DFT results

formula & symmetry & theory & remark & result \\
\hline
Ge3Si2 & Cm & PBE+D3(BJ) & doubtful: it includes the strain energy of another functional's geometry & formation energy per atom 0.03 eV atom⁻¹ \\
Ba2CaNBi & P4/mmm & PET-OMAD-S (machine-learned potential) & - & cell volume per atom 29.9 Å^3/atom \\